When Ca6Pd2SbAu3 in Immm is calculated with AM05 (remark: doubtful: it includes the strain energy of another functional's geometry), the energy of mixing from Ca2PdAu and Ca2SbAu in the Fm-3m structure is 20.80 meV/atom.